Computed values

| Crystal | Space group | Case | Theory | Remark | Result |
|---|---|---|---|---|---|
| Ti5Tl3 | No. 65 | - | PBEsol | - | atomic volume 18.4 Å³/atom |
| Ru3Co5Si8 | No. 146 | neutral cobalt vacancy defect (Vac_Co) (next to 7 Si), 32-atom supercell, elemental reference states | PBEsol | - | E_form 1.44 eV |
| Ta3Mo | I4/mmm | (100) surface, 9.2 Å film | HSE06 | - | calculated band gap 0.00 eV |
| ZrCuAl(10-10) slab | No. 189 | 5.7 Å thick layer | HSEsol | - | density of states within about 0.2 eV of the Fermi energy 0.863 states/eV per atom |
| Zr4InSiC2 | No. 187 | neutral silicon antisite on the indium site (Si_In), simulation box of 32 atoms | r²SCAN+D3(BJ)-ATM | - | density of states within about 0.4 eV of the Fermi energy 0.336 states/eV per atom |
| GaAlPSb | Cm | (010) surface, 8.2 Å film | HISS | - | calculated minimum direct band gap 1.991 eV |
| In3B2PAs4(100) slab | No. 44 | 3.8 Å thick layer | r2SCAN | - | E_vac − E_CBM 3.95 eV |
| SrCuIn3(100) slab | No. 107 | 9.0 Å thick layer | optPBE-vdW | doubtful | density of states within about 0.2 eV of the Fermi energy 0.546 states/eV per atom |
| CsNa2H3(010) slab | No. 71 | 9.5 Å thick layer | mBEEF | - | E_vac − E_CBM 0.78 eV |
| ZrTiNbN3(010) slab | No. 15 | 14.0 Å thick layer | HSE12s | - | electron work function 2.80 eV |
| TiNb2Mo(110) slab | No. 225 | 4.5 Å thick layer | HISS | - | electron work function 4.41 eV |
| HfTiN2 | I41/amd | (001) surface, 4.4 Å film | HLE17 | doubtful: the run may have ended in a false, metastable or unconverged electronic or spin state | density of states within about 0.2 eV of the Fermi energy 0.503 states/eV per atom |
| Pb4SnSeTe4(11-20) slab | No. 166 | 9.0 Å thick layer | HSE06 | - | calculated band gap 1.27 eV |
| Lu2NBi | No. 129 | - | PBEsol | - | calculated band gap 0.00 eV |
| MgHf2Zr | P4mm | (110) surface, 4.4 Å film | HSE06 | - | calculated band gap 0.00 eV |
| MgZrSn | P4/nmm | - | PBEsol | without LO-TO splitting | highest phonon wavenumber at q = 0 (without LO–TO splitting) 311 cm⁻¹ |
| NbWMo2Se8 | No. 44 | neutral selenium vacancy defect (Vac_Se) (site 2 of 4), 24-atom supercell, elemental reference states | rVV10 | doubtful: the cell may not be fully relaxed | E_form 3.00 eV |
| InAl5P4Sb2 | No. 156 | tin at the aluminum position (Sn_Al) (site 1 of 5), 1 out of 15 | r²SCAN+SOC | - | ΔE_sub 1.84 eV |
| La2CoIr3 | No. 166 | - | rMS-RPBEl | - | calculated band gap 0.00 eV |
| Y3PtNi8 | Cm | neutral Y-on-Ni antisite (site 3 of 4), 36-atom cell | HSE06 | - | density of states within about 0.4 eV of the Fermi energy 0.490 states/eV per atom |
| SrMnSb2(100) slab | No. 129 | 8.7 Å thick layer | HSE06 | not the ground state | calculated band gap 0.00 eV |
| CaLa2Au6 | No. 191 | - | r²SCAN+D4+SOC | - | density of states within about 0.4 eV of the Fermi energy 0.584 states/eV per atom |
| ScCo2Zn | No. 63 | - | MACE-MPA-0 (machine-learned potential) | - | Hill shear modulus 43.22 GPa; VRH-averaged elastic modulus E 116.4 GPa; ν (Hill average) 0.347; vL (polycrystal) 5.124 km s⁻¹; isotropic aggregate VS 2.482 km s⁻¹; ΘD (elastic) 348.7 K |
| NpOS(100) slab | No. 129 | 9.4 Å thick layer | MACE-MPA-0 (machine-learned potential) | - | surface energy σ 0.91 J/m^2 |
| Sr2MgIr4Ge3 | No. 115 | neutral carbon at an interstitial site (C_i), 30-atom supercell, elemental reference states | r2SCAN | - | E_form 1.62 eV |
| YTi2Rh2 | No. 139 | neutral yttrium vacancy defect (Vac_Y), simulation box of 25 atoms | r2SCAN | - | density of states within about 0.4 eV of the Fermi energy 0.840 states/eV per atom |
| BaAlP2O8 | P-3m1 | - | PBEsol | - | density of states within about 0.4 eV of the Fermi energy 0.501 states/eV per atom; Hill shear modulus 45.15 GPa; VRH-averaged elastic modulus E 114.4 GPa; elastic stiffness coefficient c11 197.7 GPa; elastic stiffness coefficient c12 87.33 GPa; elastic stiffness coefficient c13 39.40 GPa |
| RuO2 | No. 12 | chlorine at the oxygen position (Cl_O) (site 1 of 3), 1 out of 24 | r²SCAN+rVV10 | - | density of states within about 0.4 eV of the Fermi energy 0.555 states/eV per atom |
| PtBr2I2 | No. 12 | tellurium at the bromine position (Te_Br), 1 out of 10 | rVV10 | - | cell spin magnetic moment 1 μ_B; max. atomic spin moment ms 0.368 μ_B |
| Ba2AuCu | R3m | (11-20) surface, 11.4 Å film | r²SCAN+D4 | - | surface energy σ 0.58 J/m^2 |
| Sc2IrPd3Si4 | No. 21 | indium at the palladium position (In_Pd) (4-fold site), 1 out of 9 | PBEsol | doubtful | ΔE_sub 2.44 eV |
| BaTiO3 | No. 20 | sodium at the barium position (Na_Ba) (site 2 of 2), 1 out of 6 | PBEsol+U | - | cell spin magnetic moment 0.998 μ_B; max. atomic spin moment ms 0.443 μ_B |